Computed values

pristine Cu(100), O atom (in OH; bonded to H, and to 4 Cu of the surface; one of 2 alike) of reacted H2O2 (split into 2 × OH (on Cu)), at a coverage of 0.99/nm² by PBEsol ΔSCF on r2SCAN+rVV10 geometries (remark: not checked against measurements; other products may be lower) → O 1s core-level shift relative to O bonded to H and O in gas-phase H2O2 (adsorbate-free surface's work function added) -4.78 eV
non-crystalline In-Zn oxide of metal composition In:Zn = 5:1, O atom (neighbours In at 2.08 Å (which has 5 O), In at 2.14 Å (5 O), In at 2.20 Å (6 O), Zn at 2.28 Å (5 O); 3.66 Å from the defect) at an O vacancy holding two H (charge 0; as two H on metals; the missing O was bonded to 3 In; nearest metals In at 1.8 Å, In at 2.2 Å, In at 2.3 Å, In at 3.1 Å and In at 3.3 Å) by r2SCAN ΔSCF (remark: not checked against measurements; a learned potential made the glass; includes a lasting rearrangement of the glass) → O 1s BE shift vs. mean O BE of the defect-free film -0.30 eV